the reaction CH2CHC* → CH2* + CHC* on Co/Si-terminated CoSi(100) by RPBE//rev-vdW-DF2 (remark: not checked against measurements) => reaction energy with each species adsorbed separately 0.67 eV
clean Mo(110), reaction RuCp2 → Ru(C5H5)* + C5H5* (RuCp2 = bis(cyclopentadienyl)ruthenium), 1.12 nm² supercell by r2SCAN+rVV10 (remark: not checked against measurements) => ΔE_r for forming the adsorbed products from the non-interacting reactants -4.48 eV
clean W(110), reaction SiH3(NiPr2) → SiH2(NiPr2)* + H* (SiH3(NiPr2) = (diisopropylamino)silane) at a full inhibitor layer of butanethiol (bound by BuSH → C4H9* + S* + ½ H2; 2.7 per nm²), less one molecule per cell,, 1.48 nm² supercell by rev-vdW-DF2//r2SCAN+rVV10 (remark: not checked against measurements) => ΔE_r for forming the adsorbed products from the non-interacting reactants -2.83 eV
Pt(111) with its terrace covered by 0.9 Cl per nm², etch step *PtCl3 + *Cl → PtCl4(g) (the Pt is an adatom, and takes Cl from the terrace), 1.07 nm² surface cell by RPBE//r2SCAN+rVV10 (remark: not checked against measurements; its electronic state is in doubt) => reaction energy with the products still adsorbed 0.27 eV, reaction energy to the adsorbed product in its most stable configuration found 0.19 eV